crystal & symmetry & case & theory & remark & result \\
\hline
surface formed when 1.7 Br atoms per nm² are added to clean Si(100) with p(2×2) dimer buckling & - & recoil ejection of SiBr from the surface, kick along the outward normal to the group SiBr as a whole, which has 3 Si-Si bonds to the surface and whose Si lies 2.08 Å below the highest atom, 1.18 nm² cell at 0 K & r2SCAN molecular dynamics & not checked against measurements & estimated outward kinetic energy of the ejected SiBr after a recoil of 16.93 eV 7.67 eV; estimated outward kinetic energy of the ejected SiBr after a recoil of 21.08 eV 13.00 eV \\
a 3-atom Pt cluster on θ-TaN(0001), with a full layer of NH in the places of the next N & - & unreacted with the surface & r2SCAN+rVV10 & this method missed its lab check; rests on an intact structure that is metastable against reacting with the surface; the program warned about an electronic state; the slab's magnetism may be an artefact; an idealized termination & energy change on going from the flat-lying to the heaped or upright form -1.34 eV \\
step CH3CH2I* → C2H5* + I* on COD-precovered Ru(0001) (1.3 COD/nm²) & - & 1.59 nm² cell, cod: 1,5-cyclooctadiene & harmonic transition-state theory on r2SCAN+rVV10//rev-vdW-DF2 & the same calculation in rev-vdW-DF2 missed its lab check on clean surfaces' barriers; any barrier to entering the layer is left out; further bonds break past the saddle & log10 of the reactive sticking probability at 300 °C, assuming no blocking by the layer 0.0 \\
β-Si3N4(0001) with a mixed termination of 6.0 NH2 nm⁻² and 6.0 NH nm⁻² & - & etch step (*N)2(*NH)Si(CH3) + HCl(g) → (*N)2(*NH)SiCl + CH4(g) (HCl replacing CH3), 1.50 nm² cell & r2SCAN+rVV10 & - & vibrational zero-point energy of the separated products relative to that of the separated reactants 0.07 eV \\
the aqueous cleavage of the Ti-O bond of TiF3-OSi(OH)3 (a cluster model of a silicate of Ti) by HF & - & 3 further explicit waters, etchant at 1 mol/L, a path on which the metal first binds the new group & ωB97M-V/SMD//B3LYP-D4 & this method missed its lab check; includes the metal's uptake of water; the metal may hold too few waters; forms with a further bridge, which can be much lower, were left out & ΔGRC relative to isolated reactants (T = 25 °C) -35.8 kJ/mol; ΔG‡(TS1) vs. separated reactants (Ti–F formation + H transfer, 25 °C) -4.7 kJ/mol; Gibbs free energy of the first intermediate (bond intact, new non-water ligand on the metal) relative to the separated reactants at 25 °C -42.0 kJ/mol; G(INT2) − G(separated reactants) at 25 °C (bond intact, new non-aqua ligand on the metal) -54.0 kJ/mol; ΔG(TS3, Ti–O cleavage) vs. separated reactants at 25 °C -13.2 kJ/mol; Gibbs free energy change from the separated reactants to the product complex at 25 °C -50.5 kJ/mol \\
TS of the protolysis Mo(CH3O)Cl4(g) + CH3OH(g) → Mo(CH3O)2Cl3(g) + HCl(g) & - & doublet path & ωB97X-D3(BJ) & - & Mo···Cl separation in the bond undergoing cleavage 2.69 angstrom; Mayer bond order (MBO) of the Mo–Cl bond being broken 0.49; H···O separation in the bond undergoing cleavage 1.40 angstrom; Mayer bond order (MBO) of the H–O bond being broken 0.22; distance between the Mo and O atoms of the bond being made 1.94 angstrom; Mayer bond order (MBO) of the Mo–O bond being formed 0.76 \\
amorphous Nb2O5 network & - & reaction Nb-O + NH3 → Nb-NH2 + H-O of one molecule with one Nb-O bond, at one 3.39 Å bond picked for a low transition state, with the attacked Nb bonded to 5 O, and the leaving O to 2 Nb at angles of 113° and 134° to the bond & r2SCAN+rVV10 & not checked against measurements; a learned potential made the glass; other bonds change too; the search is unsure in glasses with a metal; counted from a lower form of the glass & pre-reactive complex energy relative to the separated reactants (free molecule and empty glass) -1.11 eV \\
clean AlSb(110) surface & - & reaction H2O(g) → OH* + H* (dissociative adsorption; OH goes to the Al atom and H to the Sb atom) at two bonded surface atoms (bare Al and bare Sb), 1.61 nm² cell & r2SCAN+rVV10 & not checked against measurements & E_ads of the unreacted molecule (negative = bound) -1.25 eV; E(product) − E(separated reactants) -0.96 eV \\
bare α-Al2O3(1-102) slab & - & etch step CH3Cl(g) → CH3 (on 1 O) + Cl (on 1 Al) (CH3Cl breaking its C-Cl bond), 1.22 nm² cell & rev-vdW-DF2//r2SCAN+rVV10 & not checked against measurements & adsorption energy ΔE_ads of the unreacted species (more negative = more strongly bound) -0.71 eV; energy change on forming the product from the separated reactants -1.07 eV \\
magnesium oxide & Fm-3m & magnesium-site lithium complexed with magnesium-site gallium, in its lowest form at each charge & HSEsol & the pair may not be bound; not checked against measurements & relaxation volume of the defect with charge -2, electron chemical potential at the VBM 15.8 Å3; defect relaxation volume in charge state -2 at EF = E_CBM -4.5 Å3; lowest (most negative or least positive) strain derivative of the formation energy among defect orientations, (001) biaxial tension, charge state -2, Fermi level at the valence band maximum -238 meV/%; maximum dE_f/dε over defect orientations for biaxial tensile strain in the (001) plane, q = -2, EF at the VBM -236 meV/%; strain sensitivity of the defect formation energy under [110] uniaxial tensile stress, signed minimum over orientations (q = -2, Fermi level at VBM) -118 meV/%; max. dE_f/dε over orientations (uniaxial stress ∥ [110], tensile ε > 0, q = -2, EF = E_VBM) -102 meV/% \\
amorphous In-Ga-Zn oxide (In:Ga:Zn = 2:1:3) & - & O atom (neighbours Zn at 1.91 Å (which has 4 O), Ga at 1.91 Å (4 O), Zn at 1.96 Å (4 O), In at 2.26 Å (6 O); 2.78 Å from the defect) at an O vacancy (charge 0; the missing O was bonded to 2 In and 1 Zn; nearest metals In at 2.0 Å, Zn at 2.3 Å, In at 2.6 Å, Zn at 2.6 Å and In at 3.0 Å) & HSE06 on r2SCAN geometries & such values missed their lab check; a learned potential made the glass; it may ionize in a larger cell & C_Q (e²qQ/h) of ¹⁷O -2.23 MHz; EFG asymmetry parameter η 0.54 \\
lone Sn ad-atom on W(100) & - & - & r2SCAN+rVV10 & this method missed its lab check on metal adatoms; the program warned about an electronic state; the slab's magnetism may be an artefact & Ead, free-atom reference (negative for exothermic adsorption) -5.573 eV \\
diffusion of O_i along the (113) twin interface in TiSi2 (Strukturbericht C54) & - & with a the shortest axis and c the longest & DFT-r2SCAN & not checked against measurements & ΔEm ([1-10]) 1.81 eV; migration barrier in the plane, perpendicular to [1-10] 1.81 eV; lowest activation energy for migration along the boundary minus that in the bulk 1.35 eV; migration barrier in the easiest direction minus the bulk's, plus the segregation energy -0.76 eV \\
bare, unpassivated (-111) surface of the monoclinic polymorph of ZrO2 & - & C atom (bonded to O and W, and to O of the surface) of intact adsorbed W(CO)6, coverage 0.75 per nm² & r2SCAN on r2SCAN+rVV10 geometries & less sure, as electrons probably drifted into a level that the hole pulls down & Bader charge of C with the core hole (hole charge included) 0.38 e; extra electrons in the adsorbate's Bader volumes with the core hole relative to the ground state (overestimate of charge transfer) 0.71 \\
amorphous In-Ga oxide (In:Ga = 1:2) & - & O atom (neighbours Ga at 1.88 Å (which has 5 O), Ga at 2.02 Å (6 O), In at 2.17 Å (6 O), In at 2.33 Å (6 O); 2.68 Å from the defect) at an O vacancy (charge +2; the missing O was bonded to 1 In and 2 Ga; nearest metals Ga at 2.1 Å, In at 2.1 Å, Ga at 2.2 Å, Ga at 2.6 Å and Ga at 3.4 Å), 1 eV broadening, energy scale calibrated to ZnO's measured peak & r2SCAN with half a core hole & such values missed their lab check; a learned potential made the glass; includes a lasting rearrangement of the glass & rising-edge energy at 0.25 Mb in the O K-edge absorption spectrum 532.13 eV; center of mass of the O K-edge XAS spectrum between 528 and 548 eV 539.04 eV; energy position of peak 1 of 4 in the O K-edge X-ray absorption near-edge structure 535.2 eV; O K-edge absorption peak energy (2nd of 4 peaks) 539.3 eV; oxygen K-edge NEXAFS peak position (3rd peak out of 4) 541.6 eV; position of the 4th of 4 absorption peaks at the O K edge 546.5 eV \\
O vacancy near the interface of a-Al2O3 on ML WSe2 & - & 5.8 Å into the amorphous Al2O3 from interface 1, at a site bonded to 4 Al & HSE06+D3(BJ) & one site in one model; shallow levels aren't counted; a lower structure may be missing & thermodynamically stable charge state over the entire 1L-WSe2 band gap 2 e \\
amorphous Ga-Zn oxide (Ga:Zn = 1:5) & - & Zn atom (bonded to 4 O; 3.83 Å from the defect) at interstitial H (charge -1; as a hydroxyl; nearest metals Ga at 2.4 Å, Zn at 2.6 Å, Zn at 2.7 Å, Zn at 2.8 Å and Zn at 2.8 Å) & LAK on r2SCAN geometries & such values missed their lab check; a learned potential made the glass; metals trap two of the electrons, and in HSE06 such forms are almost never as stable as charge +1; includes a lasting rearrangement of the glass & ⁶⁷Zn C_Q 18.3 MHz \\
wurtzite GaN & P63mc & As on N's site next to B on Ga's site, charge +2, atom: As with 1 N at 2.10 Å, 1 B at 2.16 Å and 3 Ga at 2.30 to 2.49 Å, part of the defect & PBEsol ΔSCF on r2SCAN geometries & such values missed their lab check & As 3d core-level shift with respect to As_Ga in the +2 charge state -2.76 eV \\
amorphous Zn2SiO4 network & - & reaction Si-O + NH3 → Si-NH2 + H-O of one molecule with one Si-O bond, at one 1.63 Å bond picked for a low transition state, with the attacked Si bonded to 4 O, and the leaving O to 1 Si and 2 Zn at angles of 112° and 141° to the bond, with the molecule beside it, before it reacts & r2SCAN+rVV10 & a learned potential made the glass; other bonds change too & Bader charge on Si at the site of attack 3.22 e; AIM charge on the departing oxygen atom -1.49 e; partial charge (Bader) on the molecule's N -1.28 e; Bader charge of the transferred hydrogen 0.48 e \\
extra germanium atom in organosilicate glass (SiCOH) with one methyl group per three Si & - & Fermi level at mid-gap & DFT-r2SCAN & not checked against measurements; the glass is a bond-switching model; a higher charge may be more stable; no lower charge was tried & preferred charge state 0.00 e \\
dissociation of adsorbed SiH2Cl to adsorbed SiH2 and Cl on Sc/Si-terminated ScSi(010) (unit cell with c < a < b) & - & - & optB88-vdW//rev-vdW-DF2 & not checked against measurements & reaction energy E_rxn, non-interacting separate adsorbates -1.08 eV \\
aqueous oxidation of the Si-H bond of Si-H at a corner of a ten-atom cage cut from silicon and capped with H, as on a (111) face (a cluster model of silicon) by H2O2 & - & 3 further explicit waters, etchant at 1 mol/L, an alternative to the lowest path found, one-step oxidation & ωB97M-V/C-PCM//B3LYP-D4 & this method missed its lab check & maximum Gibbs energy rise from the reactants or any minimum to a later transition state at 25 °C 160.4 kJ/mol \\
bare Co(0001) slab & - & O atom (in C11H10Co2O5; bonded to C, and to Co of the surface; one of 3 alike) of the adsorbed product of the step CCTBA → CO* + C11H10Co2O5* (CCTBA dissociates at its Co-C bond), coverage 1.19 per nm² & r2SCAN ΔSCF on r2SCAN+rVV10 geometries & its lab check passed, but had no case like this; the product may have lower forms & O 1s core-level binding energy relative to EF (calibrated against one experimental peak) 531.08 eV \\
an extra C atom in amorphous Mo2C & - & in one cell, at the most stable site, with nearby atoms Mo 2.06, Mo 2.09, Mo 2.11, Mo 2.13, Mo 2.13, Mo 2.23 Å away, without zero-point energy & PBEsol on rescaled r2SCAN geometries & not checked against measurements; a learned potential made the glass & solution energy at the most stable site per atom, relative to diamond -0.59 eV \\